First-principles data

HfPtCu in Cmcm by r2SCAN meta-GGA => ω<sub>p</sub> 4.70 eV, RMS Fermi velocity 6.26 ×10⁵ m/s, ρ·λ 15.1 ×10⁻¹⁶ Ω m², smallest intraband plasma frequency 3.16 eV, ω<sub>p</sub>,max 5.78 eV, ρλ along the most favorable axis 10.7 ×10⁻¹⁶ Ω m²
TiTaFeIr in F-43m by r2SCAN meta-GGA => ω<sub>p</sub> 3.99 eV, RMS Fermi velocity 3.98 ×10⁵ m/s, ρ·λ 12.8 ×10⁻¹⁶ Ω m², current spin polarisation P 38 %